compound & case & functional & remark & lower bound on log10 of the Si3N4:SiO2 uptake-rate ratio at 250 °C & lower bound on log10 of the Si3N4:SiO2 uptake-rate ratio at 400 °C & lower bound on log10 of the Si3N4:SiO2 uptake-rate ratio at 550 °C & upper bound of the log10 uptake-rate ratio of Si3N4 to SiO2 at 250 °C & upper bound of the log10 uptake-rate ratio of Si3N4 to SiO2 at 400 °C & upper bound of the log10 uptake-rate ratio of Si3N4 to SiO2 at 550 °C \\
\hline
amorphous Si3N4 with 4.3 NH2 and 4.3 NH per nm² versus amorphous SiO2 with 4.1 OH per nm² & initial uptake of MoO2Br2 with no inhibitor, precursor at 10 Pa & transition-state theory on rev-vdW-DF2//r2SCAN+rVV10 (no better than guessing on published processes) & this method missed its lab check on sticking probabilities; first steps on ideal surfaces, not a film's selectivity; one patch of a glass that a learned potential made; the limits are for a further step that takes 1 s or no time; the slab has a lower form; this approach missed its lab check on selectivity & 3.4 & 3.7 & 3.6 & 6.5 & 6.1 & 5.6 \\